compound & space group & system & theory & remark & result \\
\hline
CrTaO$_4$ (chromium(III) tantalate) & #65 & (100) facet, t$_{film}$ = 9.7 Å & AM05 & - & density of states within about 0.2 eV of the Fermi level 0.411 states/eV per atom; spin polarisation near the Fermi level 68.78 %; largest spin moment on one atom 2.394 μB \\
Na3PaF8 & I4/mmm & neutral Pa interstitial, 24-atom cell & PBEsol & doubtful & largest spin moment on one atom 0.964 μB \\